Calculated properties

| Crystal | Symmetry | Case | Theory | Remark | Calculated Eg [eV] |
|---|---|---|---|---|---|
| SiGe3S6Se2 | P1 | - | HSE06+D3(BJ) | - | 2.70 |
| CaZn | Cmcm, orthorhombic | - | r²SCAN | - | 0.00 |
| Ba2CdF6 | P-3m1 | on the lattice of Ba2MgF6 | r2SCAN+D4 | - | 6.33 |
| InGa3P2As2 | P3m1, trigonal | external pressure of 4 GPa | optB88-vdW | - | 0.44 |
| InGa2Sn | P4/mmm, tetragonal | - | HSE06 | - | 0.00 |
| MgIn2 | Cmmm | - | HSE06 | - | 0.00 |
| Mn3PtC | P-4m2, tetragonal | - | HSE06 | doubtful | 0.00 |
| OsBi2 | Pnnm, orthorhombic | - | LAK | doubtful: the gap is so narrow that the bands may be crossed or inverted | 0.05 |